alpha-Al2O3 (space group R-3c), N on O's site, charge -1 / DFT (r2SCAN) / mean Bader charge on 2 Al atoms at 1.8 Å from the defect centre: 2.49 e / mean Bader charge on 2 Al atoms at 1.9 Å from the defect centre: 2.50 e / mean Bader charge on 2 O atoms at 2.6 Å from the defect centre: -1.68 e / mean Bader charge on 2 O atoms at 2.7 Å from the defect centre: -1.68 e / mean Bader charge on 4 O atoms at 2.8 Å from the defect centre: -1.68 e / mean Bader charge on 3 O atoms at 2.9 Å from the defect centre: -1.68 e